Crystal & Symmetry & Method & Modulus of rigidity (G) [GPa] & Young's modulus [GPa] \\
\hline
tetragonal InRh$_{2}$Ca$_{2}$ & P4/mbm & r²SCAN & 35 & 92 \\